Computed values

r2SCAN+rVV10 run on OH-terminated amorphous HfO₂ (6.7 OH nm⁻²), reaction O-H* + Hf(NMe2)4 → O-Hf(NMe2)3* + HNMe2 (Hf(NMe2)4 = tetrakis(dimethylamido)hafnium) at a full inhibitor layer of CF3C2H4SH (bound by CF3C2H4SH + OH* → C3H4SF3* + H2O; 3.3 per nm²), 1.19 nm² cell (remark: an unconfirmed saddle; one patch of a glass that a learned potential made) finished: reacting H-N distance at the transition state = 1.02 Å, reacting Hf-O distance at the transition state = 2.85 Å, shortest of 3 reacting O–H distances in the TS geometry = 0.96 Å, longest of the 3 reacting O–H distances at the transition state = 3.44 Å, reacting Hf-N distance at the transition state = 2.36 Å